Computed values

PBEsol predicts that rutile GeO2 (space group P42/mnm) (+0.5% biaxial strain in the (001) plane) has a strain normal to the (001) plane of -0.319 %.
PBEsol predicts that CuAu-ordered Ga2AsP (-3% biaxial strain parallel to (001)) has a strain normal to the (001) plane of 2.625 %.